{"formula": "Ca2Cr3O8", "sg": "C2/m", "case": "(110) surface, 10.2 Å film", "xc": "HSE", "remark": "doubtful: the cells may be in different spin or electronic states, so their differences needn't come from the stated change", "calculated band gap [eV]": 1.31}
{"formula": "orthorhombic In2AlN2P", "sg": "Imm2", "xc": "HSE", "calculated band gap [eV]": 0.00}
{"formula": "orthorhombic ScAgTe2O8", "sg": "Cmmm", "case": "(0 1 0)-oriented surface, 3.6 Å thick", "xc": "mBEEF", "calculated band gap [eV]": 0.23}
{"formula": "HfTaNb", "sg": "P3m1", "case": "(11-20) surface, 4.7 Å film", "xc": "HSE", "calculated band gap [eV]": 0.00}
{"formula": "hexagonal DyCd2", "sg": "P6/mmm", "xc": "HSE", "calculated band gap [eV]": 0.00}
{"formula": "monoclinic niobium diphosphide (NbP2)", "sg": "C2/m", "case": "(0 1 0)-oriented surface, 9.7 Å thick", "xc": "GGA-PBEsol", "calculated band gap [eV]": 0.00}
{"formula": "Mn2FeCo", "sg": "Cm", "xc": "HSE", "calculated band gap [eV]": 0.00}
{"formula": "orthorhombic Zr2ZnAl", "sg": "Amm2", "case": "(0 1 0)-oriented surface, 5.0 Å thick", "xc": "HSE12s", "calculated band gap [eV]": 0.00}